Simulation summary

* gas-phase dissociative ionization e⁻ + RuH(iPr-amd)(CO)2 → RuH(CO)2 + iPr-amd⁺ (rearranged) + 2 e⁻, iPr-amd: N,N'-diisopropylacetamidinato: B2GP-PLYP-D3(BJ)//ωB97X-D3(BJ) (remark: not checked against measurements) thermochemical threshold energy at 0 K 10.08 eV
* near-interface O vacancy with incorporated NH in model 2 of the a-SiO₂/a-InGaZnO₄ stack, d_int = 1.3 Å (in a-InGaZnO₄, from interface #2): r2SCAN (remark: one site in one model; the passivant doesn't stay bonded at the defect; this method missed its lab check) O-H bond length (charge state +6) 0.970 Å, harmonic O-H stretch wavenumber (charge state +6) 3678 cm-1, anharmonic O-H stretch wavenumber (charge state +6) 3493 cm-1, harmonic O-D stretch wavenumber (charge state +6) 2677 cm-1, anharmonic O-D stretch wavenumber (charge state +6) 2579 cm-1
* (2×1) Si(100) with Cl on every dimer atom, one each, etch step (*O)2(*SiCl)SiCl + Cl(g) → (*O)2SiCl2 + *SiCl• (Cl• breaking the Si-Si dimer bond; O inserted in two of its back bonds), 1.18 nm² surface cell: r²SCAN+rVV10 Si-Cl distance at the transition state (a bond that the reaction forms) 2.60 Å, Si-Si distance at the transition state (a bond that the reaction breaks) 2.44 Å, lower bound on the transition state's imaginary frequency 243 cm-1
* Si diffusion along the Σ7(321)[1̄11] STGB in fcc Al: PBEsol (remark: the same calculation in r2SCAN missed its lab check) energy of the substitutional Si above the most stable state of Si there 0.00 eV, energy of the pair of substitutional Si and a vacancy on Al sites above the most stable state of Si there 0.34 eV, energy of the Si interstitial or interstitialcy above the most stable state of Si there 0.19 eV
* reaction Ti(CH2)(CH3)Cp2* → Ti(CH3)Cp2* + CH2* on N/Ti-terminated TiN(100): rev-vdW-DF2 (remark: this method missed its lab check; the barrier may be too low, as DFT didn't follow the whole path) activation barrier from the adsorbed reactant 1.31 eV
* amorphous Ga₂O₃ (a-Ga₂O₃), O atom (bonded to 3 Ga; 3.34 Å from the defect) at an O vacancy (charge +2; the missing O was bonded to 2 Ga; nearest metals Ga at 2.5 Å, Ga at 2.9 Å, Ga at 3.2 Å, Ga at 3.4 Å and Ga at 3.6 Å): r2SCAN (remark: not checked against measurements; a learned potential made the glass; includes a lasting rearrangement of the glass; without the cell's charged background, about 0.2 eV higher per unit of positive charge; with the core hole its sign may differ) initial-state O 1s binding-energy shift (relative to its element's mean in the defect-free film) 0.74 eV, initial-state O 1s binding-energy shift (relative to the same atom without the defect) -0.16 eV
* 3-atom Mn cluster on bare β-Mo₂N(001), lowest total energy among the structures sampled, no cluster-surface reaction: PBEsol (remark: the same calculation in r2SCAN+rVV10 missed its lab check; rests on an intact structure that is metastable against reacting with the surface) binding energy per atom against isolated adatoms (positive if bound) 0.24 eV, energy to detach one atom as an isolated adatom 0.64 eV, binding energy per atom against free atoms (positive if bound) 3.60 eV
* bare Co(0001), W atom (bonded to 6 F, and to Co of the surface) of intact adsorbed WF6, coverage 1.19 per nm²: r²SCAN on r²SCAN+rVV10 geometries (remark: partly dissociated, with a bond stretched by over 18%) Bader charge of W (ground state) 2.60 e, Bader charge of W (with the core hole, counting its charge) 2.18 e, local spin moment of W (ground state) -0.57 μB, local spin moment of W (with the core hole) 0.67 μB, adsorbate's gain of Bader electrons with the core hole (which overstates the charge transfer) 1.24
* bare rutile SnO2(110), ordered monolayer of the thiol C10H5F17S (R-SH → RS* + H*, R = 1H,1H,2H,2H-perfluorodecyl, H* on a surface anion), 1.86 molecules per nm², 2 per cell: BEEF-vdW on rev-vdW-DF2 geometries (remark: not checked against measurements; sensitive to the slab's thickness) reaction energy per molecule (from the uncoated surface and the gas, negative if favourable) -2.40 eV
* a-GaZnO (Ga:Zn = 1:2), Ga atom (neighbours O at 1.84, 1.87 and 1.92 Å; H at 1.54 Å; nearest metal Ga at 3.06 Å; 1.54 Å from the defect) at an O vacancy holding two H (charge 0; as two H on metals; the missing O was bonded to 1 Ga and 3 Zn; nearest metals Zn at 2.0 Å, Ga at 2.2 Å, Zn at 2.3 Å, Zn at 2.3 Å and Ga at 3.3 Å): r²SCAN ΔSCF (remark: not checked against measurements; a learned potential made the glass) core-level Ga 2p binding-energy shift (relative to its element's mean in the defect-free film) -0.08 eV
* the transition state for diffusion of F into the stepped Rh(211) surface, the most weakly bound atom of an adsorbed layer of 5.6 F atoms/nm² (4 per cell), with the others left on the surface, between its most stable site on the surface and that up to 2.15 Å deep: rev-vdW-DF2 (remark: the saddle leads to a state with a displaced host atom) largest displacement of a host atom (in the cell, from all its F atoms together) 0.70 Å, strain energy of the host lattice (in the cell, from all its F atoms together) 2.54 eV
* normal spinel magnesium aluminum oxide, Ru(Al), using elemental reference phases for the atomic chemical potentials: r²SCAN with HSE06 band edges (remark: not checked against measurements) formation energy with Fermi level in mid gap 6.51 eV, most stable charge with Fermi level in mid gap 0.00 e